First-principles data

TaMo7 (C2/m), at 8 GPa; r²SCAN; maximum first-shell bond length around tantalum 2.738 angstrom; volumetric strain -2.797 %
TaWRu2 intermetallic (Pmmm, no. 47); GGA-PBEsol; maximum first-shell bond length around tantalum 2.891 angstrom
hafnium tantalum niobium carbide (HfTa2Nb3C6) (Cm, no. 8), under biaxial strain of +1.5% in the (100) plane; GGA-PBEsol; maximum first-shell bond length around tantalum 2.255 angstrom; ε⊥ (normal to the (100) plane) -1.044 %
tantalum titanium nitride (TaTiN2) (Imm2, no. 44); GGA-PBE; maximum first-shell bond length around tantalum 2.195 angstrom
tantalum niobium carbide (TaNb3C4) (C2/m, no. 12), under 3 GPa; r²SCAN; maximum first-shell bond length around tantalum 2.220 angstrom; volumetric strain -0.939 %
VTaNb4C2N4 (Cm, no. 8), +1% axial strain in the [100] direction; r²SCAN; maximum first-shell bond length around tantalum 2.222 angstrom; strain averaged over the two transverse directions -0.236 %
tantalum oxide (Ta2O5) (Pmmn, no. 59); GGA-PBE; maximum first-shell bond length around tantalum 2.222 angstrom
TaTiS2Se2 (C2/m), -1.5% biaxial strain in the (100) plane; PBE+D3(BJ); maximum first-shell bond length around tantalum 2.565 angstrom; ε⊥ (normal to the (100) plane) 0.637 %